First-principles data

Crystal; Space group; Case; Method; Remark; Valence band maximum below the vacuum level [eV]
tetragonal GeSiO₄; P-42₁m, #113; (100) facet, 8.5 Å film; DFT (LDA); -; 8.71
InBiSb₂Te₆; -; two-dimensional structure; rSCAN; doubtful; 5.37